Cd2YAg [Imm2]; OFR2; density of states within about 0.4 eV of the Fermi level: 0.418 states/eV per atom
La14YAl [P4/mmm], neutral La vacancy (V_La) (site 4 of 5), 32-atom cell; HSE06; density of states within about 0.4 eV of the Fermi level: 1.210 states/eV per atom
Sc3Ru2In3 [P31m], neutral In antisite on the Sc site (In_Sc), 24-atom cell; r2SCAN+SOC; density of states within about 0.4 eV of the Fermi level: 0.639 states/eV per atom
CrB2 [P63/mmc], neutral B vacancy (site 2 of 3), 48-atom cell; HSE12; density of states within about 0.4 eV of the Fermi level: 0.225 states/eV per atom
Ti3NiAgAl [I4/mmm]; optB86b-vdW; density of states within about 0.4 eV of the Fermi level: 1.048 states/eV per atom
AlB2-type YB2, O-on-B substitution (O_B), 1 in 16; r2SCAN; density of states within about 0.4 eV of the Fermi level: 0.257 states/eV per atom
Ir3Rh3Ti2 [Pmmm]; PBEsol; density of states within about 0.4 eV of the Fermi level: 0.786 states/eV per atom
Mg5PdIn [P4/mmm], Hg substituting for In, 1 in 4; r2SCAN+SOC; density of states within about 0.4 eV of the Fermi level: 0.342 states/eV per atom
Sr2Au3Ga4Bi [P-4m2]; r2SCAN; density of states within about 0.4 eV of the Fermi level: 0.357 states/eV per atom
Sr2CuO3 [Immm], Bi-on-Sr substitution (Bi_Sr), 1 in 10; r2SCAN+SOC; density of states within about 0.4 eV of the Fermi level: 0.179 states/eV per atom
La4AgGa [P4/mcc], Ba substituting for La, 1 in 16; HSE06; density of states within about 0.4 eV of the Fermi level: 1.000 states/eV per atom
Ba8ZnGa2 [P-1], neutral Ga vacancy (V_Ga), 33-atom cell; r2SCAN; density of states within about 0.4 eV of the Fermi level: 1.016 states/eV per atom
SrMg4Ge3 [P4/mmm], neutral Ge vacancy (V_Ge) (8-fold site), 32-atom cell; PBEsol; density of states within about 0.4 eV of the Fermi level: 0.279 states/eV per atom
TaMoS4 [P1]; rVV10; density of states within about 0.4 eV of the Fermi level: 0.498 states/eV per atom
AgNbSe3 [Cmcm]; PBEsol; density of states within about 0.4 eV of the Fermi level: 0.195 states/eV per atom
Ru5Co [R32], neutral O interstitial (O_i), 24-atom cell; r2SCAN; density of states within about 0.4 eV of the Fermi level: 0.896 states/eV per atom
SrAuIn [Pnma]; LDA; density of states within about 0.4 eV of the Fermi level: 0.499 states/eV per atom
Ti2Pt3Ni3 [Pmmm], Hf substituting for Ti, 1 in 8; PBEsol; density of states within about 0.4 eV of the Fermi level: 0.537 states/eV per atom
Y2CoNi3Ge4 [P-4m2]; optPBE-vdW; density of states within about 0.4 eV of the Fermi level: 0.561 states/eV per atom; spin polarisation near the Fermi level: -1.47 %; largest spin moment on one atom: 0.731 μB
La2RuFeSi4 [Amm2], neutral Ru antisite on the Fe site (Ru_Fe), 32-atom cell; HSE06; density of states within about 0.4 eV of the Fermi level: 0.357 states/eV per atom
CaZnPtGe2 [I-4m2], Sc substituting for Ca, 1 in 5; HSE06; density of states within about 0.4 eV of the Fermi level: 0.228 states/eV per atom
Pd12In3Sn [P4/mmm], neutral In vacancy (V_In) (site 1 of 2), 32-atom cell; r2SCAN; density of states within about 0.4 eV of the Fermi level: 0.750 states/eV per atom
TiAl3 [I4/mmm]; optB88-vdW; density of states within about 0.4 eV of the Fermi level: 0.388 states/eV per atom
ZrTi7O4 [P3m1]; r2SCAN; density of states within about 0.4 eV of the Fermi level: 0.369 states/eV per atom; energy of mixing from Ti2O and Zr2O in the P-3m1 structure: 32.08 meV/atom